Computed values

At the r2SCAN level, Y6RhIr5 (space group Cmmm) shows a net magnetization of 0.0 μB per atom. According to r2SCAN, La4Rh (space group I41/amd) has a net magnetization of 0.2 μB per atom.